1. first transition state in the aqueous oxidation of the Si-Ge bond of Si(GeH3)2(OH)-GeH3 (a cluster model of SiGe) by H2O2 with NH3, 3 further explicit waters, etchant at 1 mol/L, its parts already together, multistep oxidation; at this point: Si-O forms: B3LYP-D4/C-PCM Si–Ge distance to the leaving group 2.393 Å, abs(ν$_{imag}$) 104 cm^-1, Si···O distance for the bond being formed 2.467 Å, angle between the incoming and leaving groups at the reaction center 80 deg
2. (2×1)-reconstructed Si(100) surface with one Si–OH and one Si–H per dimer, all Si–OH on the same side of the row, Hf atom (in C16H41HfN4; bonded to 4 N, and to O of the surface) of reacted Hf(NEt2)4 (turned into C16H41HfN4 (with H from the slab, on O)), adsorbed at an areal density of 0.42/nm²: r2SCAN ΔSCF on r2SCAN+rVV10 geometries (remark: its lab check passed, but had no case like this; the surface is metastable, as it has a lower form; its calibration, in a metal, may not carry over; other products may be lower; less sure for a transition metal in a compound) Hf 4f7/2 core-level binding energy (CLBE, from the surface's pre-adsorption vacuum level, aligned to one measured peak) 20.17 eV
3. O$_{3}$ on InP(100)(2×2) terminated by P dimers carrying one H per dimer, coverage 0.72 per nm², reacted: split into O (on In and P) and 2 × O (on P), 2 O-O bonds opened: r2SCAN+rVV10 (remark: not checked against measurements; other products may be lower) reactive adsorption energy E$_{ads}$ vs. gas-phase adsorbate (more negative = stronger binding) -9.88 eV
4. Al/Ru-terminated RuAl(110) with adsorbed RuO$_{2}$: RPBE//rev-vdW-DF2 (remark: the same calculation in rev-vdW-DF2 missed its lab check on binding energies) harmonic ΔG$_{ads}$ at 200 °C, 10 Pa -2.31 eV, harmonic ΔG$_{ads}$ at 300 °C, 10 Pa -2.03 eV, harmonic ΔG$_{ads}$ at 400 °C, 10 Pa -1.75 eV
5. gas-phase ion-pair formation e⁻ + WF5(SMe) → WF5⁻ + SMe⁺ (rearranged) + e⁻: PBE0-D3(BJ)//ωB97X-D3(BJ) (remark: not checked against measurements) 0 K thermochemical threshold energy 8.10 eV
6. Ge(110), with one H on each top Ge atom, etch step Br2(g) → Br (on a further Ge) + Br (on the site's own Ge), with the surface's Ge-Ge and Ge-Ge parted, and Ge-H formed (the first reaction of Br2 near the Ge-Ge chain bond of (*Ge)(*GeH)2GeH), 1.36 nm² cell: r2SCAN+rVV10 difference in outward supercell dipole between the transition state and the starting surface (TS minus surface) -1.14 e Å, transition-state Hirshfeld charge of the reacting germanium atom 0.08 e, change Δp in the outward component of the cell's electric dipole moment from the starting surface to the final state with products adsorbed -0.45 e Å
7. amorphous InGaZnO_x (In/Ga/Zn molar ratio 1/2/1), Ga atom (bonded to 4 O and 1 H; to 4 O without the defect; 1.74 Å from the defect) at an O vacancy with one H 3.9 Å away (charge -1; as H on metal; the missing O was bonded to 2 Ga and 1 Zn; the metals nearest to the vacant site are Ga at 1.3 Å, Ga at 2.1 Å, In at 2.1 Å, Ga at 3.3 Å and Ga at 3.4 Å): LAK on r2SCAN geometries (remark: such values missed their lab check; a learned potential made the glass; metals trap two of the electrons, and in HSE06 such forms are almost never as stable as charge +1) ⁷¹Ga NMR quadrupolar coupling parameter C_Q -10.9 MHz
8. RuSi (Pm$\bar{3}$m), Be-on-Si substitution: PBEsol on r2SCAN geometries (remark: not checked against measurements; may not be converged with the cell's size) Be impurity formation energy, referenced to bulk Be and bulk Si -0.18 eV
9. oxygen vacancy with 2 incorporated hydrogen atoms near the interface of amorphous HfO$_{2}$ on amorphous SiO$_{2}$, within non-crystalline HfO$_{2}$, 1.2 Å from interface no. 1: HISS (remark: one site in one model; shallow levels aren't counted; the passivant doesn't stay bonded at the defect) stable defect charge at E$_{F}$ − E$_{V}$ = 0, with E$_{V}$ that of a-HfO$_{2}$ 4 e, q(E$_{F}$ = E$_{CBM}$), a-HfO$_{2}$ 0.00 e
10. loss of one H atom from adsorbed CH$_{3}$CH$_{2}$OH to the Ir(111) surface, leaving CH$_{3}$CHOH* and H*, at a chlorine precoverage of 7.8 atoms per nm², 1.03 nm² surface supercell: rev-vdW-DF2 (remark: not checked against measurements; the layer rearranges into a higher form than its reference, and a lower one may exist; the search may have missed a lower arrangement of the layer) reaction energy at infinite separation of the adsorbed species 0.75 eV
11. fluorinated rutile GeO2(110), with 5.6 terminal F and 5.6 bridging F per nm², after adsorbing 7.5 HF per nm², 1.07 nm² cell: r2SCAN+rVV10 (remark: a rebuilt layer, which a real surface needn't reach; sensitive to the slab's thickness) E$_{vac}$(modified) − E$_{vac}$(unmodified), each relative to the potential deep in the slab -0.54 eV
12. growth of solid Ti$_{5}$Si$_{3}$ from vapor-phase reactants (5 TiF$_{4}$ + 24 SiH$_{2}$Cl$_{2}$ → Ti$_{5}$Si$_{3}$ + 5 SiF$_{4}$↑ + 16 SiHCl$_{3}$↑ + 16 H$_{2}$↑): RPBE//rev-vdW-DF2 (remark: this method missed its lab check, putting depositions too far uphill) ΔE$_{rxn}$ (electronic) -0.82 eV, Δ$_{r}$G at 200 °C, p$_{i}$ = 1 bar for every gas -3.37 eV, Δ$_{r}$G at 300 °C, p$_{i}$ = 1 bar for every gas -3.79 eV, Δ$_{r}$G at 400 °C, p$_{i}$ = 1 bar for every gas -4.27 eV